According to DFT (PBEsol), Ba3SiS5 in I4/mcm has a bulk elastic modulus of 45 GPa. At the DFT-LDA level, NbIrSi in F-43m shows a bulk elastic modulus of 227 GPa. According to MACE-MPA-0 (machine-learned potential), Hf2GaC in P63/mmc has a bulk elastic modulus of 127 GPa. According to MACE-MPA-0 (machine-learned potential), ordered K0.5Na0.25Li0.25CuSe in C2/m has a bulk elastic modulus of 32 GPa. At the optB88-vdW level, CdSbP in P3m1 shows a bulk elastic modulus of 38 GPa. At the DFT (PBEsol) level, CaMg3H4P4 in P2 shows a bulk elastic modulus of 25 GPa. According to DFT (PBEsol), CaBr2 (calcium dibromide) in Fm-3m has a bulk elastic modulus of 36 GPa. According to DFT (PBEsol), Ru3PtCu2Al6 in I4mm has a bulk elastic modulus of 184 GPa. According to DFT (PBEsol), ZnAl2SnN4 in I-42m has a bulk elastic modulus of 174 GPa. At the DFT (PBEsol) level, LaZnGaAl2 in Imm2 shows a bulk elastic modulus of 77 GPa. At the DFT (PBEsol) level, Hf3VO8 in Immm shows a bulk elastic modulus of 223 GPa. According to HISS, CaCd2ZnS4 in R3m (remark: doubtful: the cell is unstable against strain in DFT) has a bulk elastic modulus of 59 GPa. According to DFT (PBEsol), PdZnAgCu in P4mm has a bulk elastic modulus of 144 GPa. At the DFT (PBEsol) level, Ti3Cu2Al in P4/mmm shows a bulk elastic modulus of 134 GPa. At the DFT (PBEsol) level, La2PtPdP2 in P-6m2 shows a bulk elastic modulus of 120 GPa. According to PET-OMat-S (machine-learned potential), ordered Mg0.4Cd0.6Se0.2S0.8 in Cm has a bulk elastic modulus of 52 GPa.